Computed values

Crystal; Symmetry; System; Theory; Remark; Result
InAgO; P4/mmm; -; RPBE; -; "N(E) within ~0.2 eV of EF 0.168 states/eV per atom; mean Fermi speed 6.903 10⁵ m/s; c11 69.87 GPa; c12 53.45 GPa; c13 33.10 GPa; c33 168.5 GPa"
Cd3PBi; Cmme; at 1 GPa; PBE; doubtful; N(E) within ~0.2 eV of EF 0.317 states/eV per atom
Nb₂CN; P4/mmm; +3% uniaxial strain along [100]; PBE; -; "N(E) within ~0.2 eV of EF 0.463 states/eV per atom; mean Fermi speed 7.539 10⁵ m/s; energy difference ΔE with respect to the unstrained lattice 12.39 meV/atom; uniaxial stress σ (positive in tension) 11.47 GPa"
Fe₂CoPd₅; P4/mmm; +1.5% biaxial strain in the (100) plane; PBEsol; -; "N(E) within ~0.2 eV of EF 0.715 states/eV per atom; spin polarisation near the Fermi level -55.27 %; largest on-site spin moment 3.130 Bohr magnetons; energy difference ΔE with respect to the unstrained lattice 6.600 meV/atom; ⟨σ∥⟩ (tension positive) 5.258 GPa"
HfZr₂TiN₄; Pmm2; +1% biaxial strain in the (001) plane; SCAN; -; N(E) within ~0.2 eV of EF 0.290 states/eV per atom
PbSrGe₂O₆; P4/mmm; -; PBE; doubtful; N(E) within ~0.2 eV of EF 0.027 states/eV per atom
HfPdSi₄; Amm2; at 4 GPa; PBE; -; N(E) within ~0.2 eV of EF 0.450 states/eV per atom
LaZnTl; P6₃/mmc; -; PBEsol; -; N(E) within ~0.2 eV of EF 0.643 states/eV per atom